r2SCAN predicts that YGa2Al (No. 123) has a volume of 19.1 Å³ per atom. r2SCAN predicts that CrMnCoSi (No. 216) has an interband ε2 (0.5 eV) of 16, an interband ε2 (0.75 eV) of 17, an interband ε2 (1 eV) of 14, an interband ε2 (1.25 eV) of 13, an interband ε2 (1.5 eV) of 17 and an interband ε2 (2 eV) of 13.